Computed values

C2H5 adspecies on the Si termination of CoSi2(111) was studied in rev-vdW-DF2, where its shortest bond from adsorbate C to surface Si equals 1.92 Å, its C-H bond length within the adsorbate equals 1.10 Å and its C-C bond length within the adsorbate equals 1.53 Å. Within rev-vdW-DF2, cyclo[CH2CH2CH2CH2CH2CH] adsorbed on Mo/Si-terminated tetragonal MoSi2(110) is found to have a shortest bond from adsorbate C to surface Si of 1.97 Å, a shortest bond from adsorbate H to surface Mo of 2.13 Å and a longest C-C bond length within the adsorbate of 1.54 Å. Within rev-vdW-DF2, CH3CH2CH2C adsorbed on Ni/Si-terminated NiSi(010) (axes b < a < c) is found to have a shortest bond from adsorbate C to surface Si of 1.86 Å, a shortest bond from adsorbate C to surface Ni of 2.15 Å and a longest C-C bond length within the adsorbate of 1.54 Å. Within rev-vdW-DF2, the CCHCHCHC/TiSi2(021) adsorption system (C49 phase, Si outermost layer, axes ordered a < c < b) is found to have a shortest bond from adsorbate C to surface Si of 1.85 Å, a shortest bond from adsorbate C to surface Ti of 2.25 Å, a longest C-C bond length within the adsorbate of 1.49 Å and a longest C-H bond length within the adsorbate of 1.10 Å.